Computed values

DFT (PBEsol) gives hafnium incorporated on the vanadium sublattice (Hf_V) in VNbO4 (Pmma) (1 in every 4 substituted) (remark: doubtful: the moment doesn't fit the electron count, so bands are partly filled on this k-mesh) an average DOS within approximately ±0.4 eV of the Fermi level of 0.363 states/eV per atom, a spin polarization ratio near the Fermi energy of 42.88 %, a total spin moment m_s of the cell of 6.488 μ_B and a largest local spin magnetic moment μ_spin of 1.290 μ_B. r2SCAN meta-GGA gives Hf3Ti3Ni4Zn2 (I4/mmm) an average DOS within approximately ±0.4 eV of the Fermi level of 1.082 states/eV per atom. HISS predicts that vanadium incorporated on the molybdenum sublattice (next to 6 Mo and 2 Nb) in NbW3Mo8 (Cmmm) (x_V = 4.17%) (remark: doubtful) has an average DOS within approximately ±0.4 eV of the Fermi level of 0.372 states/eV per atom. AM05 predicts that Hf3Au5 (P4/mmm) has an average DOS within approximately ±0.4 eV of the Fermi level of 0.534 states/eV per atom. DFT (PBEsol) gives chromium incorporated on the manganese sublattice (Cr_Mn) in quadruple perovskite EuCu3Mn4O12 (1 in every 8 substituted) (remark: not the ground state) an average DOS within approximately ±0.4 eV of the Fermi level of 0.559 states/eV per atom, a spin polarization ratio near the Fermi energy of 65.20 %, a total spin moment m_s of the cell of 30.46 μ_B and a largest local spin magnetic moment μ_spin of 6.248 μ_B. HSE12 predicts that Mg4AuCu (I422) has an average DOS within approximately ±0.4 eV of the Fermi level of 0.293 states/eV per atom. rMS-RPBEl gives SrPdZnGa (R3m) an average DOS within approximately ±0.4 eV of the Fermi level of 0.448 states/eV per atom. HISS predicts that platinum incorporated on the nickel sublattice (Pt_Ni) in ScTiIrNi (F-43m) (1 in every 8 substituted) has an average DOS within approximately ±0.4 eV of the Fermi level of 0.496 states/eV per atom. HSE06 hybrid DFT gives strontium incorporated on the calcium sublattice (Sr_Ca) in CaRuPd2Ga4 (R-3m) (1 in every 4 substituted) an average DOS within approximately ±0.4 eV of the Fermi level of 0.304 states/eV per atom. DFT (PBEsol) predicts that rhenium incorporated on the platinum sublattice (Re_Pt) (10-fold site) in Pt3Ge2 (Cmcm) (1 in every 18 substituted) has an average DOS within approximately ±0.4 eV of the Fermi level of 0.431 states/eV per atom. r2SCAN meta-GGA gives silver incorporated on the rhodium sublattice (Ag_Rh) in HfRhNi2 (P4/mmm) (1 in every 8 substituted) an average DOS within approximately ±0.4 eV of the Fermi level of 0.532 states/eV per atom, a spin polarization ratio near the Fermi energy of -39.17 % and a largest local spin magnetic moment μ_spin of 0.237 μ_B. HSE06 hybrid DFT predicts that a neutral titanium-on-ruthenium antisite (Ti_Ru) (next to 3 Ta and 5 Ti) in Ti4TaRu3Cu2 (Cm) (supercell of 30 atoms) has an average DOS within approximately ±0.4 eV of the Fermi level of 0.578 states/eV per atom. DFT-LDA gives bismuth incorporated on the ruthenium sublattice (Bi_Ru) in Ru2B3 (P63/mmc) (1 in every 16 substituted) an average DOS within approximately ±0.4 eV of the Fermi level of 0.311 states/eV per atom. TM gives a neutral aluminum-on-yttrium antisite (Al_Y) (12-fold site) in Y3Co2Al9 (C2/m) (supercell of 28 atoms) an average DOS within approximately ±0.4 eV of the Fermi level of 0.423 states/eV per atom. HSE06 hybrid DFT predicts that Cu4Ge (P4/nbm) has an average DOS within approximately ±0.4 eV of the Fermi level of 0.198 states/eV per atom. DFT-LDA gives Nb5Si3 (pentaniobium trisilicide) (Fmmm) an average DOS within approximately ±0.4 eV of the Fermi level of 0.434 states/eV per atom. vdW-DF-C09 gives a neutral silver interstitial (Ag_i) in Sr2MgAg3Al4 (P-4m2) (supercell of 30 atoms) an average DOS within approximately ±0.4 eV of the Fermi level of 0.495 states/eV per atom. OFR2 predicts that Sc3AsTe (P21/m) has an average DOS within approximately ±0.4 eV of the Fermi level of 0.794 states/eV per atom. HSE06 hybrid DFT predicts that oxygen incorporated on the nitrogen sublattice (O_N) in Y2PtN2 (I4/mmm) (1 in every 10 substituted) has an average DOS within approximately ±0.4 eV of the Fermi level of 0.140 states/eV per atom. BLYP gives Y4P3Se (I4/mmm) an average DOS within approximately ±0.4 eV of the Fermi level of 0.238 states/eV per atom. HSE06+D3(BJ) gives a neutral vacancy on the sulfur sublattice (V_S) (site 5 of 5) in TaW3S5Se3 (Cm) (supercell of 24 atoms) an average DOS within approximately ±0.4 eV of the Fermi level of 0.230 states/eV per atom. vdW-DF-cx predicts that Sr5Ca3Ni4 (P1) has an average DOS within approximately ±0.4 eV of the Fermi level of 0.862 states/eV per atom. r2SCAN meta-GGA gives NiZr (I4/mmm) an average DOS within approximately ±0.4 eV of the Fermi level of 1.018 states/eV per atom. HSE06 hybrid DFT gives gallium incorporated on the silicon sublattice (Ga_Si) (next to 3 Co, 4 Hf, 1 Nb and 1 Si) in HfNbCoSi2 (C2/m) (1 in every 12 substituted) an average DOS within approximately ±0.4 eV of the Fermi level of 0.393 states/eV per atom. r²SCAN+rVV10 gives YFe4As2 (P42/mnm) an average DOS within approximately ±0.4 eV of the Fermi level of 0.482 states/eV per atom, a spin polarization ratio near the Fermi energy of -55.42 % and a largest local spin magnetic moment μ_spin of 2.796 μ_B. BEEF-vdW predicts that Nb2MoRu9 (P4/mmm) has an average DOS within approximately ±0.4 eV of the Fermi level of 1.087 states/eV per atom. HSE06 hybrid DFT predicts that lithium incorporated on the zinc sublattice (Li_Zn) in Sr2MgZn (P4/mmm) (x_Li = 10%) has an average DOS within approximately ±0.4 eV of the Fermi level of 0.716 states/eV per atom. MGGAC gives CrIr5 (Cmmm) an average DOS within approximately ±0.4 eV of the Fermi level of 0.761 states/eV per atom, a spin polarization ratio near the Fermi energy of 23.40 % and a largest local spin magnetic moment μ_spin of 2.426 μ_B. HSE06 hybrid DFT predicts that NbV3Rh4In2 (Amm2) (remark: doubtful: the average over energy may be far from the value at the Fermi level itself, and can even change the other way) has an average DOS within approximately ±0.4 eV of the Fermi level of 0.448 states/eV per atom. HISS predicts that a neutral Zn-on-Pt antisite (site 1 of 3) in Sr2Pt4Zn3Al (P-4m2) (40-atom cell) has an average DOS within approximately ±0.4 eV of the Fermi level of 0.306 states/eV per atom. PBEsol+D3(BJ) gives silver incorporated on the indium sublattice (Ag_In) in blue gold (AuIn2) (x_Ag = 12.5%) an average DOS within approximately ±0.4 eV of the Fermi level of 0.360 states/eV per atom. HISS gives a neutral zirconium-on-palladium antisite (Zr_Pd) (site 5 of 5) in ZrPd14Au (P4/mmm) (supercell of 32 atoms) an average DOS within approximately ±0.4 eV of the Fermi level of 0.406 states/eV per atom.